{"formula": "2H-TaS2", "sg": "P63/mmc", "xc": "r²SCAN+rVV10", "remark": "doubtful: it includes the strain energy of another functional's geometry", "energy relative to the R3̄m phase [meV atom⁻¹]": -16.66}
{"formula": "Ba2AuN", "sg": "Cmcm", "xc": "PBEsol+D3(BJ)", "remark": "doubtful: it includes the strain energy of another functional's geometry", "energy relative to the R3̄m phase [meV atom⁻¹]": -15.28}
{"formula": "BaRh2Sn", "sg": "P63/mmc", "xc": "MACE-MPA-0 (machine-learned potential)", "energy relative to the R3̄m phase [meV atom⁻¹]": 5.06}
{"formula": "hexagonal Na₂O", "sg": "P6₃mc, no. 186", "xc": "GGA-PBEsol", "energy relative to the R3̄m phase [meV atom⁻¹]": 11.80}
{"formula": "hexagonal Fe₃Cr", "sg": "P6̄m2, no. 187", "xc": "r2SCAN meta-GGA", "remark": "doubtful: it includes the strain energy of another functional's geometry", "energy relative to the R3̄m phase [meV atom⁻¹]": 459.0}
{"formula": "rhombohedral BiAgTe₂", "sg": "R3̄m, no. 166", "case": "input structure in space group P3̄m1", "xc": "RPA@r²SCAN", "energy relative to the R3̄m phase [meV atom⁻¹]": -1.51}
{"formula": "tetragonal MgGe₂", "sg": "I4/mmm, no. 139", "xc": "PET-MAD-S 1.6 (machine-learned potential)", "energy relative to the R3̄m phase [meV atom⁻¹]": 238.2}
{"formula": "1T-NiTe₂", "xc": "r2SCAN meta-GGA", "remark": "doubtful: it includes the strain energy of another functional's geometry", "energy relative to the R3̄m phase [meV atom⁻¹]": -30.52}
{"formula": "cubic P", "sg": "Im3̄m, no. 229", "xc": "DFT-LDA", "remark": "doubtful: it includes the strain energy of another functional's geometry", "energy relative to the R3̄m phase [meV atom⁻¹]": 545.3}
{"formula": "PdSe", "sg": "P63mc", "xc": "PET-OMat-S (machine-learned potential)", "remark": "doubtful: it includes the strain energy of another functional's geometry", "energy relative to the R3̄m phase [meV atom⁻¹]": 101.1}